Computed values

r²SCAN+rVV10 gives an O atom (bonded to H and C, and to Zn of the surface; donating an H bond to O) of intact adsorbed iPrOH on bare non-crystalline InGaZnO₄ (at a coverage of 0.86/nm²) (remark: one small patch, and a learned potential made the glass) a bond length O-H of 1.01 Å, a bond length O-C of 1.46 Å, a bond length O-Zn (to the surface) of 2.01 Å, a hydrogen-bond length from H to its acceptor (donated to O) of 1.64 Å and a height above the adsorbate-free surface's top heavy atom of 0.1 Å.
r²SCAN ΔSCF on r²SCAN+rVV10 geometries gives a Cl atom (in Cl3Si; bonded to Si, and to Hf of the surface; one of 2 alike) of the adsorbed product of the step O-H* + SiCl4 → O-SiCl3* + HCl on hydroxylated m-HfO₂(1̄11) with terminal and bridging OH coverages of 2.3 and 2.3 nm⁻² (at a coverage of 0.76/nm²) (remark: its lab check passed, but had no case like this; the product may have lower forms) a core-level Cl 2p3/2 binding energy (from the vacuum level of the adsorbate-free surface, calibrated to one measured line) of 204.41 eV.
rev-vdW-DF2//r²SCAN+rVV10 gives PH3 adsorbed on bare α-quartz SiO2(0001), closed by siloxane bridges (coverage 0.70 per nm², intact) (remark: not checked against measurements) an adsorption energy (negative if bound) of -0.16 eV.
harmonic transition-state theory on RPBE//rev-vdW-DF2 predicts that the reaction CH3C(C)C(CH)CH3* + O* → CH3C(C)C(C)CH3* + OH* on Ru(0001) has a log10 of the forward rate constant in s⁻¹ (200 °C, per site at unit coverages) of -1.4, a log10 of the forward rate constant in s⁻¹ (300 °C, per site at unit coverages) of 1.2, a log10 of the forward rate constant in s⁻¹ (400 °C, per site at unit coverages) of 3.0 and a log10 of the backward rate constant in s⁻¹ (300 °C, per site at unit coverages) of 4.2.